zinc-blende SiC (3C, F-43m) with 6.25% Zn substitution on the C sublattice (3.0×10²¹ dopants/cm³) (periodic array of neutral dopants, at the undoped r2SCAN lattice, no spin-orbit coupling) was studied in r²SCAN (remark: not checked against measurements; the valence band edge is ill-defined), where its mean energy of the minority-spin Zn p level in the conduction band (above the valence band edge) equals 1.95 eV, its bottom of the minority-spin Zn p level in the conduction band (above the valence band edge) equals 1.77 eV, its top of the minority-spin Zn p level in the conduction band (above the valence band edge) equals 2.22 eV, its filling of the minority-spin Zn p level in the conduction band equals 0.0 % and its share on Zn of the minority-spin Zn p level in the conduction band equals 27 %.